Computed values

Formula	Case	Theory	Remark	Result
AlHCl(ads) → AlH(ads) + Cl(ads) on Al-terminated Al3Ti(110)	-	optB88-vdW//rev-vdW-DF2	the same calculation in rev-vdW-DF2 missed its lab check	activation barrier from the adsorbed reactant 0.30 eV
AlCl3 on bare h-La2O3(0001)	undissociated, 0.83 molecules/nm²	RPBE-D3//r2SCAN+rVV10	not checked against measurements; counts from the monomer, though the vapour can be largely dimers	adsorption energy (negative if bound) -2.92 eV
clean (0001) facet of Ru	reaction Hhfac → hfac* + H* (by O-H scission; Hhfac = hexafluoroacetylacetone (enol)), slab cell with a surface area of 1.01 nm²	RPBE//r2SCAN+rVV10	not checked against measurements	reaction energy (from the separated reactants to the adsorbed products, with the surface annealed) -0.27 eV
Al(C2H5)3 + OH → Al(C2H4)(C2H5)2 + H2O (abstraction, gas phase)	-	r2SCAN-D4//ωB97X-D3(BJ)	-	reaction enthalpy at 298 K -138.5 kJ/mol
reaction Ru(dmbd)(CO)3* → Ru(CO)3* + dmbd* on Ru/Si-terminated CsCl-type RuSi(110)	dmbd: 2,3-dimethylbutadiene	rev-vdW-DF2	this method puts whole depositions too far uphill	reaction energy (each species adsorbed separately) -1.80 eV
bond scission of adsorbed CH3CH(CH3)OH that gives CH3CH(CH2)OH* and H* on nickel (111)	-	harmonic transition-state theory on RPBE//rev-vdW-DF2	-	log10 of the forward rate constant in s⁻¹ (200 °C) 1.9; log10 of the forward rate constant in s⁻¹ (300 °C) 3.6; log10 of the forward rate constant in s⁻¹ (400 °C) 4.9; log10 of the backward rate constant in s⁻¹ (300 °C, per site at unit coverages) 7.6; log10 of the reaction probability per collision from the gas (300 °C) -14.1
a-InGaZnO4 at a low density of 5.24 g/cm³	O atom (bonded to 1 Ga and 2 Zn at 1.82 to 1.94 Å), non-defective cell, melt-quench realization 7	LAK on r2SCAN geometries	such values missed their lab check; a learned potential made the glass	quadrupole coupling C_Q of ¹⁷O 3.98 MHz
a-Si3N4 with 4.3 NH2/nm² and 4.3 NH/nm²	trichloro(cyclopentadienyl)hafnium adsorbed, slab cell with a surface area of 1.16 nm²	transition-state theory on rev-vdW-DF2//r2SCAN+rVV10	not checked against measurements; one patch of a glass that a learned potential made; the slab has a lower form	Arrhenius activation energy of molecular desorption (250 °C) 1.15 eV; log10 of the rate constant of molecular desorption in s⁻¹ (150 °C) 6.0; log10 of the rate constant of molecular desorption in s⁻¹ (250 °C) 8.6; log10 of the rate constant of molecular desorption in s⁻¹ (350 °C) 10.4; log10 of the rate constant of molecular desorption in s⁻¹ (450 °C) 11.7